First-principles data

| Compound | System | Theory | Remark | Adsorption energy (negative if bound) [eV] |
|---|---|---|---|---|
| MgCp2 adsorbed on bare α-quartz SiO2(0001), closed by siloxane bridges | associative (non-dissociative) adsorption at 0.70 nm⁻² | r2SCAN+rVV10 | not checked against measurements | -0.44 |
| adsorbed Zn(C$_{2}$H$_{5}$)$_{2}$ on Mo(110) with preadsorbed Cl at 8.0 atoms/nm² | 1.12 nm² of surface per periodic cell | RPBE//rev-vdW-DF2 | the same calculation in rev-vdW-DF2 missed its lab check on clean surfaces; the layer rearranges into a higher form than its reference, and a lower one may exist | 1.40 |
| (3-aminopropyl)triethoxysilane adsorbed on amorphous Al2O3 with 7.2 OH per nm² | associative (non-dissociative) adsorption at 0.45 nm⁻² | HSE06-D3//r2SCAN+rVV10 | not checked against measurements; one small patch, and a learned potential made the glass; the surface is metastable, as it has a lower form | -2.40 |
| RuCpEt(CO)2 adsorbed on Si(100)-(2×1), with one H on each dimer atom | associative (non-dissociative) adsorption at 0.85 nm⁻² | rev-vdW-DF2//r2SCAN+rVV10 | not checked against measurements | -0.49 |
| COS adsorbate on the clean (0001) surface of ruthenium | associative (non-dissociative) adsorption at 0.99 nm⁻² | rev-vdW-DF2 | the same calculation in r2SCAN+rVV10 missed its lab check; at best metastable, as a reacted form is lower in r2SCAN+rVV10 | -0.66 |
| AlMe3 adsorbed on chlorinated monoclinic HfO2(-111), with 2.3 terminal Cl and 6.9 bridging Cl per nm² | associative (non-dissociative) adsorption at 0.76 nm⁻² | RPBE-D3//r2SCAN+rVV10 | not checked against measurements; counts from the monomer, though the vapour can be largely dimers | -0.54 |